monoclinic FeRu [Cm] by PBEsol (remark: doubtful) → distance from iron to the closest atom in its first coordination shell 2.481 Å, distance from iron to the furthest atom in its first coordination sphere 2.634 Å
Fe9CoPt2 [P2/m] by PBEsol → distance from iron to the closest atom in its first coordination shell 2.423 Å, distance from iron to the furthest atom in its first coordination sphere 3.176 Å